Computed values

Rb3AuSn4 (space group Pmmn) was studied in an optimally tuned hybrid (PBE-based), where its tuned short-range exact-exchange mixing parameter equals 27.1 % and its position variance ⟨r²⟩ − ⟨r⟩² of the tuning Wannier function equals 6.93 Å².